## (101)-oriented Ti3BC2 surface (Cmcm)
r2SCAN results
E_surf: 2.06 J/m²

## rutile-type IrO2
r2SCAN results
enthalpy of formation: -0.95 eV atom⁻¹
measured: formation enthalpy -241.5 kJ/mol (298 K)

## Mn-Fe-Ga compound MnFe6Ga6 (Immm)
r2SCAN results
V/N: 13.7 Å³/atom

## MnFe2Sb3 (manganese iron antimonide) (P63/mcm)
r2SCAN results
altermagnetic (AM) stabilisation energy ΔE = min(E_non-AM) − min(EAM): -14.5 meV per magnetic atom